amorphous InGaZnO<sub>4</sub> with a low mass density of 5.53 g cm⁻³, O atom (bonded to 2 In, 1 Ga and 1 Zn; 3.22 Å from the defect) at an O vacancy (charge 0; the missing O was bonded to 1 In, 1 Ga and 1 Zn; nearest metals Zn at 2.2 Å, In at 2.2 Å, Ga at 2.6 Å, Zn at 3.2 Å and Zn at 3.3 Å) | LAK on r2SCAN geometries (remark: such values missed their lab check; a learned potential made the glass; it may ionize in a larger cell) | C_Q (e²qQ/h) of ¹⁷O: -2.89 MHz